Calculated properties

Within v2-sregTM, a WMoIrAg(0 1 0) slab (Pmm2) (t_film = 6.7 Å) is found to have a DOS within ~0.2 eV of EF of 0.744 states/eV per atom.